diffusion of the interstitial C along the (101) twin boundary in C54 TiSi2, a < b < c by r2SCAN meta-GGA (remark: not checked against measurements) -> migration barrier (along [010]) 2.24 eV, migration barrier (along [-101]) 2.14 eV, migration barrier in the easiest direction minus the bulk's 1.17 eV, migration barrier in the easiest direction minus the bulk's, plus the segregation energy 0.12 eV
Ti5Si3 (P63/mcm, No. 193), rhodium interstitial migration by r2SCAN meta-GGA (remark: not checked against measurements; a structure wasn't relaxed in its final electronic state) -> migration barrier (along [001]) 0.64 eV, migration barrier (in all three dimensions) 2.63 eV, solution energy at the highest saddle (against bulk Rh) 0.90 eV
AuAl2 (Fm-3m, No. 225), vacancy-assisted lanthanum migration, occupying the Al lattice site, associated with a missing Al atom by r2SCAN meta-GGA (remark: not checked against measurements; an upper bound; activation energies built on it missed their lab check) -> migration barrier (in all three dimensions) 1.45 eV
diffusion of the pair of substitutional S and a vacancy on Si sites along the coincidence interface of Si-terminated NiSi2(111) with Si-terminated 3C-SiC(111), matched at 9:13 surface cells, rotated by 13.9°, SiC strained by 2.9% and 2.9% by GGA-PBEsol (remark: the same calculation in r2SCAN missed its lab check; an idealized interface) -> migration barrier (along [-101]) 2.10 eV, migration barrier (along [1-21]) 2.10 eV, migration barrier in the easiest direction minus the bulk's 0.70 eV, migration barrier in the easiest direction minus the bulk's, plus the segregation energy 0.02 eV
PtAl2 (Fm-3m, No. 225), vacancy-assisted iron migration, occupying the Al lattice site, associated with a missing Al atom by RPBE on r²SCAN geometries (remark: not checked against measurements; activation energies built on it missed their lab check) -> migration barrier (in all three dimensions) 0.85 eV, top of the highest hop in which the guest moves (above the lowest guest-vacancy pair) 0.77 eV
diffusion of the pair of substitutional F and a vacancy on N sites in bulk WC-type TaN by GGA-PBEsol (remark: not checked against measurements) -> migration barrier 3.53 eV
Ta2C (P-3m1, No. 164), magnesium interstitial migration by PBEsol on r²SCAN geometries (remark: not checked against measurements) -> migration barrier (within the (001) plane) 3.21 eV, upper bound on the migration barrier (in all three dimensions) 4.58 eV, solution energy at the highest saddle (against bulk Mg) 10.14 eV
WSi2 (I4/mmm, No. 139), vacancy-assisted antimony migration, occupying the Si lattice site, associated with a missing Si atom by RPBE on r²SCAN geometries (remark: not checked against measurements; activation energies built on it missed their lab check) -> migration barrier (within the (001) plane) 0.98 eV, upper bound on the migration barrier (in all three dimensions) 1.77 eV, top of the highest hop in which the guest moves (above the lowest guest-vacancy pair) 0.85 eV